Calculations on BH2 on O/Mo(110) at an O precoverage of 10.7 atoms/nm² (1.12 nm² surface supercell) with rev-vdW-DF2 (remark: the layer rearranges into a higher form than its reference, and a lower one may exist; the layer has a lower arrangement that the search missed) yield a shortest bond from adsorbate B to surface Mo of 2.14 Å, a shortest bond from adsorbate H to surface Mo of 1.98 Å and a longest B-H bond length within the adsorbate of 1.27 Å.